formula, space group, system, functional, remark, result, expt.
CsI3, R-3m, -, HLE17, -, m_e* 1.40 m₀, -
CuMn2NiSe4, P-42m, -, mBEEF, doubtful, "near-Fermi-level density of states (DOS, window half-width ≈ 0.2 eV) 0.425 states/eV per atom; degree of spin polarisation around E_F 100 %; maximum local spin moment 3.958 μ_B", -
CaO2Zn, Pmmn, -, rigid-ion Morse (force field), -, volume per atom 11.4 Å3/atom, -
Au8In2PbSb4Sn, Cmmm, applied [100]–[010] shear of +4.5%, OFR2, -, calculated energy gap 0.00 eV, -
NiSi2V2, P4/mbm, -, PBEsol+SOC, -, "near-Fermi-level density of states (DOS, window half-width ≈ 0.2 eV) 0.861 states/eV per atom", -
HO2Sm, P2_1/m, -, HSE, -, maximum local spin moment 4.888 μ_B, -
AgNb8, I4/mmm, -, GGA-PBEsol, -, lowest optical phonon frequency at Γ (imaginary shown as negative) 105.5 cm^-1, -
B8 MgTe, -, uniaxial strain ∥ [11-20]: +1%, HSE, -, lattice parameter c 6.819 Å; mass per unit volume 4.824 g/cm3; average nearest-neighbor distance 2.956 Å; minimum distance from Te to its nearest neighbors 2.956 Å; longest Te bond length in the first coordination shell 2.974 Å; average strain perpendicular to the loading direction -0.282 %, "unstrained MgTe (wurtzite, P63mc): density = 3.85 g/cm³"
Ba2O6TlV, R-3, in the Ba2TlNbO6 lattice, DD-r2SCANH, -, calculated direct band gap 2.445 eV, -
Br6RbV, F-43m, "[001] axis strained by +4.5%, remaining dimensions unchanged", HSE, -, calculated direct band gap 1.357 eV, -
AlCuMg2, P6_3/mmc, -, MS-PBEl, -, volume per atom 17.7 Å3/atom, -
AlAs3In4P2, R3m, -, SCAN, -, m_e* 0.04 m₀, -